Calculated properties

Q: What does DFT-r2SCAN give for the Ga4 Nb1 O8(11-2) surface (C2/m, No. 12)?
A: The specific surface energy is 1.01 J/m^2.

Q: What does r2SCAN, from the elastic constants give for Ge1 K6 Na1 O8 V1 (P2_1, No. 4)?
A: The vL (polycrystal) is 4.11 km s⁻¹, the transverse elastic wave velocity vt of the polycrystalline material is 2.26 km s⁻¹ and the elastic Debye temperature is 282 K.